Calculated properties

Calculations on neutral Cu_Sc (site 3 of 3) in CuSc5Zn4 (P4/mmm) (supercell of 40 atoms) with PBEsol yield a density of states within about 0.4 eV of the Fermi energy of 0.832 states/eV per atom. Calculations on Ta_Ti in C5Hf2Nb2Ti (R3m) (substitution level 1/4) with r²SCAN+rVV10 yield a density of states within about 0.4 eV of the Fermi energy of 0.271 states/eV per atom. Calculations on a neutral H interstitial in Nb14RuPt (Cmmm) (32-atom cell) with r2SCAN yield a density of states within about 0.4 eV of the Fermi energy of 0.850 states/eV per atom. With r²SCAN+SOC, we obtain for Pb_Al (next to 8 Al and 4 W) in Al5RuW2 (P4/mmm) (substitution level 1/20) a density of states within about 0.4 eV of the Fermi energy of 0.559 states/eV per atom. With r2SCAN, we obtain for Co_Nb in Au2Nb (P6/mmm) (substitution level 1/9) a density of states within about 0.4 eV of the Fermi energy of 0.437 states/eV per atom, an electron spin polarization in an energy window around EF of -8.89 % and a max. atomic spin moment ms of 2.152 μ_B. With r2SCAN, we obtain for Ti substituting for V (site 1 of 2) in V3Mo5N8 (P-6m2) (16.7% Ti) (remark: doubtful: the cells may be in different spin or electronic states, so their differences needn't come from the stated change) a density of states within about 0.4 eV of the Fermi energy of 0.415 states/eV per atom. Calculations on Pt substituting for Pd in Cs2PbPdCl6 (Fm-3m) (1 in 4) with HSE06 yield a density of states within about 0.4 eV of the Fermi energy of 0.329 states/eV per atom. With PBEsol, we obtain for neutral Ti_Mg (site 1 of 2) in Mg4N8Ta3Ti (R-3m) (supercell of 32 atoms) a density of states within about 0.4 eV of the Fermi energy of 0.291 states/eV per atom.